formula  space group  functional  calculated Eg [eV]
Ga₃P₂As  Imm2  HSE06@PBE  2.1